Calculated properties

When a surface As atom (bonded to H and 3 Ga; 0.3 Å below the adsorbate-free surface's top heavy atom) beside the adsorbed product of the step NH3 → NH2* + H* (NH3 dissociates at a bond to H) on bare GaAs(110) (coverage 0.74 per nm²) is calculated with PBEsol ΔSCF on r²SCAN+rVV10 geometries (remark: its lab check passed, but had no case like this; its calibration, in a metal, may not carry over; the product may have lower forms), the As 3d5/2 binding energy (referenced to the vacuum level of the adsorbate-free surface, calibrated to one measured line) is 46.29 eV.